Calculated properties

Formula	Case	Method	Remark	Electron band-switching probability on reflection
D022 Al3Ti(112) with a flat, clean surface	primitive surface cell	DFT-r2SCAN	not checked against measurements	0.21
ideal flat Ru-terminated RuAl(100) surface in the CsCl-type phase, free of adsorbates	primitive surface cell	DFT-r2SCAN	not checked against measurements	0.04
ideal flat Si-terminated MoSi$_{2}$(101) surface of the C11b phase, free of adsorbates	cut with its top layer 0.99 Å above the next (Mo) layer, primitive surface cell	DFT-r2SCAN	not checked against measurements	0.01
ideal flat Ti-terminated TiSi(100) surface in the FeB-type phase, free of adsorbates	cut with its top layer 0.86 Å above the next (Si) layer, primitive surface cell	DFT-r2SCAN	not checked against measurements	0.23